{"compound": "lead mercury zinc sulfide (PbHg2ZnS4)", "space_group": "Pmm2", "method": "PBEsol", "remark": "doubtful", "average ε∞": 8.314, "zero-frequency electronic refractive index (directional average)": 2.883}
{"compound": "Pb3ZnS2Te2", "space_group": "R3m", "method": "HSE06", "calculated Eg^dir [eV]": 1.580}
{"compound": "TiPtAuCu intermetallic", "space_group": "I-4m2", "method": "r²SCAN", "softest optical mode frequency at q = 0 (negative if unstable) [cm^-1]": 85.22}
{"compound": "Sr2SbI", "space_group": "R-3m", "method": "SCAN+rVV10", "me* [m_0]": 0.38}
{"compound": "ordered In0.25Ga0.75P0.75Sb0.25", "space_group": "P3m1", "method": "PBEsol", "remark": "without LO-TO splitting", "highest-frequency Γ mode without LO–TO splitting [cm^-1]": 361}
{"compound": "ordered In0.2Ga0.8Sb", "space_group": "Imm2", "method": "HSE06", "calculated energy band gap [eV]": 0.55}
{"compound": "CrB-type YSi", "system": "ε_biax = +3% in the (100) plane, all other strains zero", "method": "PBEsol", "softest optical mode frequency at q = 0 (negative if unstable) [cm^-1]": 142.3}
{"compound": "calcium bismuth sulfide (CaBiS3)", "space_group": "C2/m", "method": "r²SCAN", "hole effective mass (harmonic mean over directions) [m_0]": 0.529}